Simulation summary

compound & space group & measured & theory & electron band mass [m₀] \\
\hline
CuI & P3̄m1 & CuI (cubic (Td)): electron mass 0.3 m_e (single crystal) & rVV10 & 0.20 \\